Compound & Symmetry & System & Functional & Remark & Lowest Γ-point phonon frequency excluding acoustic modes (imaginary reported as negative) [cm⁻¹] \\
\hline
AuNi$_{4}$In & P-6m2 & - & SevenNet-l3i5 (machine-learned potential) & - & -62.96 \\
Ta$_{2}$Pd$_{2}$AlIn & P-4m2 & - & SevenNet-l3i5 (machine-learned potential) & - & 83.55 \\
C$_{20}$H$_{8}$S$_{2}$ & P2$_{1}$/c & at 4.5 GPa & rVV10 & - & 22.84 \\
Rh$_{3}$Ni$_{5}$ & I-4m2 & - & DFT (PBEsol) & - & 133.3 \\
InGa$_{2}$NAsP & Pm & - & SevenNet-0 (machine-learned potential) & - & 53.87 \\
IrCuS$_{4}$ & P2/m & - & DFT (PBEsol) & - & 88.95 \\
IrMgIn$_{3}$ & Pm-3m & - & PET-OMat-S (machine-learned potential) & - & 41.10 \\
SrAl$_{2}$O$_{4}$ & Ama2 & - & SevenNet-l3i5+D3(BJ) (machine-learned potential) & - & -26.02 \\
NiCu$_{6}$Al$_{7}$ & P2/m & - & MACE-MPA-0 (machine-learned potential) & doubtful: it relaxed to a cell whose proportions differ from the given one's by over 8% & 38.89 \\
LaOs$_{2}$Ga$_{2}$C & P4/mmm & - & DFT (LDA) & - & 101.7 \\
Y6O3N2 & C2/m & - & DFT (PBEsol) & - & 146.8 \\
BiSb$_{3}$P$_{4}$Se$_{4}$ & P1 & - & MACE-MPA-0+D3(BJ) (machine-learned potential) & - & 29.45 \\